With DFT (r2SCAN), we obtain for Cs1 P3 Zn4 (P4/mmm) a V<sub>zz</sub> at the Cs nucleus of -4.81 ×10²¹ V/m², a cesium electric field gradient (EFG) asymmetry parameter of 0.00, a size of the Cs NMR quadrupolar coupling C<sub>Q</sub> of 0.399 MHz, a highest pure quadrupole resonance frequency of cesium of 0.085 MHz, a V<sub>zz</sub> at the Zn nucleus of -5.70 ×10²¹ V/m² and a zinc electric field gradient (EFG) asymmetry parameter of 0.51.
With DFT (r2SCAN), we obtain for double perovskite Sr<sub>2</sub>ScSbO<sub>6</sub> (P2<sub>1</sub>/c) a V<sub>zz</sub> at the Sr nucleus of -3.76 ×10²¹ V/m², a strontium electric field gradient (EFG) asymmetry parameter of 0.49, a size of the Sr NMR quadrupolar coupling C<sub>Q</sub> of 27.8 MHz, a highest pure quadrupole resonance frequency of strontium of 4.53 MHz, a V<sub>zz</sub> at the Sc nucleus of 0.27 ×10²¹ V/m² and a scandium electric field gradient (EFG) asymmetry parameter of 0.79.
Calculations on trigonal HfNb<sub>3</sub>Zn<sub>8</sub> (P3m1) with DFT (r2SCAN) yield a V<sub>zz</sub> at the Hf nucleus of -2.11 ×10²¹ V/m², a hafnium electric field gradient (EFG) asymmetry parameter of 0.00, a size of the Hf NMR quadrupolar coupling C<sub>Q</sub> of 172 MHz and a highest pure quadrupole resonance frequency of hafnium of 36.9 MHz.
Calculations on Br1 S2 Sb1 Sn1 (P2_1/m) with r2SCAN+rVV10 yield a V<sub>zz</sub> at the Sn nucleus of -18.7 ×10²¹ V/m², a tin electric field gradient (EFG) asymmetry parameter of 0.56, a V<sub>zz</sub> at the Sb nucleus of -15.3 ×10²¹ V/m², an antimony electric field gradient (EFG) asymmetry parameter of 0.29, a size of the Sb NMR quadrupolar coupling C<sub>Q</sub> of 201 MHz and a highest pure quadrupole resonance frequency of antimony of 59.2 MHz.
With DFT (r2SCAN), we obtain for MgIr2Zn6 (R-3m) a V<sub>zz</sub> at the Mg nucleus of -4.02 ×10²¹ V/m², a magnesium electric field gradient (EFG) asymmetry parameter of 0.00, a size of the Mg NMR quadrupolar coupling C<sub>Q</sub> of 19.4 MHz, a highest pure quadrupole resonance frequency of magnesium of 5.81 MHz, a V<sub>zz</sub> at the Zn nucleus of 5.54 ×10²¹ V/m² and a zinc electric field gradient (EFG) asymmetry parameter of 0.17.
Calculations on monoclinic Zr<sub>2</sub>BiTe (P2<sub>1</sub>/c) with r2SCAN+rVV10 yield a V<sub>zz</sub> at the Bi nucleus of 22.3 ×10²¹ V/m², a bismuth electric field gradient (EFG) asymmetry parameter of 0.86, a size of the Bi NMR quadrupolar coupling C<sub>Q</sub> of 228 MHz, a highest pure quadrupole resonance frequency of bismuth of 35.6 MHz, a V<sub>zz</sub> at the Te nucleus of 5.05 ×10²¹ V/m² and a tellurium electric field gradient (EFG) asymmetry parameter of 0.47.
Calculations on monoclinic Ba<sub>2</sub>Au<sub>2</sub>Sb (C2/m) with r2SCAN+rVV10 yield a V<sub>zz</sub> at the Sb nucleus of -19.3 ×10²¹ V/m², an antimony electric field gradient (EFG) asymmetry parameter of 0.29, a size of the Sb NMR quadrupolar coupling C<sub>Q</sub> of 254 MHz and a highest pure quadrupole resonance frequency of antimony of 75.0 MHz.
Calculations on Ni1 Rb1 S3 Y1 (P2_1/m) with r2SCAN+rVV10 yield a V<sub>zz</sub> at the Ni nucleus of 3.76 ×10²¹ V/m², a nickel electric field gradient (EFG) asymmetry parameter of 0.97, a size of the Ni NMR quadrupolar coupling C<sub>Q</sub> of 14.7 MHz and a highest pure quadrupole resonance frequency of nickel of 8.45 MHz.
Calculations on rhombohedral CaSc<sub>2</sub>Co<sub>9</sub> (R-3m) with DFT (r2SCAN) yield a V<sub>zz</sub> at the Ca nucleus of 2.60 ×10²¹ V/m², a calcium electric field gradient (EFG) asymmetry parameter of 0.00, a size of the Ca NMR quadrupolar coupling C<sub>Q</sub> of 2.57 MHz, a highest pure quadrupole resonance frequency of calcium of 0.550 MHz, a V<sub>zz</sub> at the Sc nucleus of 0.87 ×10²¹ V/m² and a scandium electric field gradient (EFG) asymmetry parameter of 0.00.
With DFT (r2SCAN), we obtain for tetragonal Ag<sub>2</sub>CuGaS<sub>4</sub> (I-4) a V<sub>zz</sub> at the Cu nucleus of 0.07 ×10²¹ V/m², a copper electric field gradient (EFG) asymmetry parameter of 0.00, a size of the Cu NMR quadrupolar coupling C<sub>Q</sub> of 0.396 MHz, a highest pure quadrupole resonance frequency of copper of 0.198 MHz, a V<sub>zz</sub> at the Ga nucleus of -0.29 ×10²¹ V/m² and a gallium electric field gradient (EFG) asymmetry parameter of 0.00.
Calculations on tetragonal V<sub>3</sub>WRu<sub>2</sub> (P4/mmm) with DFT (r2SCAN) yield a V<sub>zz</sub> at the W nucleus of 15.9 ×10²¹ V/m², a tungsten electric field gradient (EFG) asymmetry parameter of 0.00, a V<sub>zz</sub> at the Ru nucleus of -2.60 ×10²¹ V/m², a ruthenium electric field gradient (EFG) asymmetry parameter of 0.00, a size of the Ru NMR quadrupolar coupling C<sub>Q</sub> of 29.0 MHz and a highest pure quadrupole resonance frequency of ruthenium of 8.69 MHz.
Calculations on orthorhombic CaLa<sub>2</sub>PdIn<sub>3</sub>Ge<sub>2</sub> (Amm2) with DFT (r2SCAN) yield a V<sub>zz</sub> at the Ge nucleus of -13.4 ×10²¹ V/m², a germanium electric field gradient (EFG) asymmetry parameter of 0.26, a size of the Ge NMR quadrupolar coupling C<sub>Q</sub> of 63.6 MHz and a highest pure quadrupole resonance frequency of germanium of 10.5 MHz.
With DFT (r2SCAN), we obtain for orthorhombic GdBiF<sub>6</sub> (Amm2) a V<sub>zz</sub> at the Gd nucleus of 12.0 ×10²¹ V/m², a gadolinium electric field gradient (EFG) asymmetry parameter of 0.42, a size of the Gd NMR quadrupolar coupling C<sub>Q</sub> of 367 MHz, a highest pure quadrupole resonance frequency of gadolinium of 189 MHz, a V<sub>zz</sub> at the Bi nucleus of 1.24 ×10²¹ V/m² and a bismuth electric field gradient (EFG) asymmetry parameter of 0.50.
Calculations on Sn6PTe3S2 (C2/m) with r2SCAN+rVV10 yield a V<sub>zz</sub> at the P nucleus of -1.93 ×10²¹ V/m², a phosphorus electric field gradient (EFG) asymmetry parameter of 0.23, a V<sub>zz</sub> at the S nucleus of -2.60 ×10²¹ V/m², a sulfur electric field gradient (EFG) asymmetry parameter of 0.21, a size of the S NMR quadrupolar coupling C<sub>Q</sub> of 4.36 MHz and a highest pure quadrupole resonance frequency of sulfur of 2.20 MHz.
With r2SCAN+U, we obtain for orthorhombic Co<sub>2</sub>(TeO<sub>3</sub>)F<sub>2</sub> (Pnma) a V<sub>zz</sub> at the F nucleus of -5.58 ×10²¹ V/m² and a fluorine electric field gradient (EFG) asymmetry parameter of 0.60.
With DFT (r2SCAN), we obtain for monoclinic ordered Sr<sub>2.5</sub>Ca<sub>2.5</sub>Mg (C2/m) a V<sub>zz</sub> at the Mg nucleus of -0.54 ×10²¹ V/m², a magnesium electric field gradient (EFG) asymmetry parameter of 0.13, a size of the Mg NMR quadrupolar coupling C<sub>Q</sub> of 2.58 MHz and a highest pure quadrupole resonance frequency of magnesium of 0.771 MHz.
With r2SCAN+rVV10, we obtain for K4Y3MnTe8 (R-3m) a V<sub>zz</sub> at the Y nucleus of 1.05 ×10²¹ V/m², an yttrium electric field gradient (EFG) asymmetry parameter of 0.97, a V<sub>zz</sub> at the Mn nucleus of -0.12 ×10²¹ V/m², a manganese electric field gradient (EFG) asymmetry parameter of 0.00, a size of the Mn NMR quadrupolar coupling C<sub>Q</sub> of 0.970 MHz and a highest pure quadrupole resonance frequency of manganese of 0.291 MHz.
With DFT (r2SCAN), we obtain for orthorhombic cobalt monophosphide (Pnma) a V<sub>zz</sub> at the Co nucleus of 0.63 ×10²¹ V/m², a cobalt electric field gradient (EFG) asymmetry parameter of 0.10, a size of the Co NMR quadrupolar coupling C<sub>Q</sub> of 6.36 MHz, a highest pure quadrupole resonance frequency of cobalt of 1.36 MHz, a V<sub>zz</sub> at the P nucleus of 4.59 ×10²¹ V/m² and a phosphorus electric field gradient (EFG) asymmetry parameter of 0.89.
Calculations on Sc2Mg5In (Amm2) with DFT (r2SCAN) yield a V<sub>zz</sub> at the In nucleus of 6.51 ×10²¹ V/m², an indium electric field gradient (EFG) asymmetry parameter of 0.45, a size of the In NMR quadrupolar coupling C<sub>Q</sub> of 122 MHz and a highest pure quadrupole resonance frequency of indium of 19.9 MHz.
Calculations on monoclinic CuCrTiS<sub>4</sub> (P2/m) with DFT (r2SCAN) yield a V<sub>zz</sub> at the Cr nucleus of 1.08 ×10²¹ V/m², a chromium electric field gradient (EFG) asymmetry parameter of 0.46, a size of the Cr NMR quadrupolar coupling C<sub>Q</sub> of 3.90 MHz, a highest pure quadrupole resonance frequency of chromium of 2.02 MHz, a V<sub>zz</sub> at the Ti nucleus of 1.40 ×10²¹ V/m² and a titanium electric field gradient (EFG) asymmetry parameter of 0.55.
Calculations on rhombohedral Cs<sub>3</sub>Rb<sub>4</sub>KF<sub>8</sub> (R-3m) with DFT (r2SCAN) yield a V<sub>zz</sub> at the Cs nucleus of 3.84 ×10²¹ V/m², a cesium electric field gradient (EFG) asymmetry parameter of 0.05, a size of the Cs NMR quadrupolar coupling C<sub>Q</sub> of 0.318 MHz, a highest pure quadrupole resonance frequency of cesium of 0.068 MHz, a V<sub>zz</sub> at the K nucleus of -0.79 ×10²¹ V/m² and a potassium electric field gradient (EFG) asymmetry parameter of 0.00.
With DFT (r2SCAN), we obtain for Fe<sub>2</sub>AlB<sub>2</sub> MAB phase a V<sub>zz</sub> at the Fe nucleus of -0.89 ×10²¹ V/m², an iron electric field gradient (EFG) asymmetry parameter of 0.12, a V<sub>zz</sub> at the Al nucleus of -1.11 ×10²¹ V/m², an aluminum electric field gradient (EFG) asymmetry parameter of 0.59, a size of the Al NMR quadrupolar coupling C<sub>Q</sub> of 3.92 MHz and a highest pure quadrupole resonance frequency of aluminum of 1.11 MHz.
With DFT (r2SCAN), we obtain for rhombohedral YMg<sub>2</sub>Au<sub>2</sub>Ga<sub>2</sub> (R-3m) a V<sub>zz</sub> at the Ga nucleus of 11.7 ×10²¹ V/m², a gallium electric field gradient (EFG) asymmetry parameter of 0.00, a size of the Ga NMR quadrupolar coupling C<sub>Q</sub> of 48.3 MHz and a highest pure quadrupole resonance frequency of gallium of 24.2 MHz.
Calculations on CaYZn2Al2 (P-3m1) with DFT (r2SCAN) yield a V<sub>zz</sub> at the Zn nucleus of 6.32 ×10²¹ V/m², a zinc electric field gradient (EFG) asymmetry parameter of 0.00, a size of the Zn NMR quadrupolar coupling C<sub>Q</sub> of 18.6 MHz, a highest pure quadrupole resonance frequency of zinc of 5.59 MHz, a V<sub>zz</sub> at the Al nucleus of 2.99 ×10²¹ V/m² and an aluminum electric field gradient (EFG) asymmetry parameter of 0.00.